DFT results

compound, symmetry, system, method, remark, surface energy [J/m2]
ScFrSe2 (11-20) surface, "P6_3/mmc, hexagonal", 8.0 Å thick layer, PET-MAD-S 1.6 (machine-learned potential), -, 0.3
BiPb2ScO6 (010) surface, "P2_1/c, monoclinic", 11.7 Å thick layer, LDA, doubtful: it includes the strain energy of another functional's geometry, 1.0
Bi4Pt3Te2 (10-10) surface, "P31m, trigonal", 12.2 Å thick layer, PBEsol, -, 0.7
1T-PdSe2 (11-20) surface, -, 3.8 Å thick layer, PET-OMat-S (machine-learned potential), -, 0.3
Al3Cu2 (11-20) surface, "P-3m1, trigonal", 8.2 Å thick layer, CHGNet 0.3.0 (machine-learned potential), -, 0.7
Hf2CN4 (11-20) surface, "P-3m1, trigonal", 3.5 Å thick layer, HSE06, -, 1.2
Nb3ZrC3 (11-20) surface, "R3m, rhombohedral", 7.9 Å thick layer, PBEsol, -, 3.1
RbTlO, C2/m, "(110) surface, 10.6 Å film", WC, doubtful: it includes the strain energy of another functional's geometry, 0.3
Pb2CaTe3 (010) surface, "Immm, orthorhombic", 12.8 Å thick layer, PBEsol, -, 0.3
Sc5GeTe5 (100) surface, "C2/m, monoclinic", 18.1 Å thick layer, PBEsol, -, 1.0
Ga4RhSc5 (110) surface, "P4/mmm, tetragonal", 7.0 Å thick layer, PBEsol, -, 1.5
AlCsTe2 (100) surface, "I4/mcm, tetragonal", 9.0 Å thick layer, r²SCAN, -, 0.2